| Crystal | Space group | System | Functional | Remark | Formation energy E<sub>f</sub> [eV] |
|---|---|---|---|---|---|
| ordered ZnSe<sub>0.5</sub>Te<sub>0.5</sub> | R3m | neutral Zn-on-Te antisite (Zn<sub>Te</sub>), 28-atom cell, from the pure elements | r²SCAN+SOC | doubtful: it includes the strain energy of another functional's geometry | 3.68 |
| Ta<sub>6</sub>CrAlC<sub>4</sub> (tantalum chromium aluminum carbide) | P-6m2 | neutral Al-on-Ta antisite (Al<sub>Ta</sub>) (site 1 of 3), 48-atom cell, from the pure elements | PET-OMat-S (machine-learned potential) | - | 2.00 |